First-principles data

- AgLi2AsS4 in I-42m: PET-OMAD-S (machine-learned potential) (remark: without LO-TO splitting) top zone-centre optical mode 402 cm-1
- ordered Rb0.5Na0.5Br in R-3m: DFT-r2SCAN (remark: without LO-TO splitting) top zone-centre optical mode 154 cm-1
- Ca6HfO8 in Fm-3m: DFT-r2SCAN (remark: without LO-TO splitting) top zone-centre optical mode 618 cm-1
- NaAlSi in P-6m2: DFT-PBEsol (remark: without LO-TO splitting) top zone-centre optical mode 458 cm-1
- CsSiS3 in P-1: HISS+SOC (remark: doubtful: the cell's symmetry or starting geometry may have kept it from a lower structure; without LO-TO splitting) top zone-centre optical mode 594 cm-1
- FeCo2Ga in Fm-3m, biaxially strained by +0.8% in the (001) plane: HSE03 (remark: without LO-TO splitting) top zone-centre optical mode 256 cm-1
- C11b Ti2Pd, -2.25% [100] uniaxial strain, lateral dimensions fixed: DFT-HSE06 (remark: without LO-TO splitting) top zone-centre optical mode 339 cm-1
- Rb2VCl3F in Immm: DFT-HSE06 (remark: not the ground state; without LO-TO splitting) top zone-centre optical mode 340 cm-1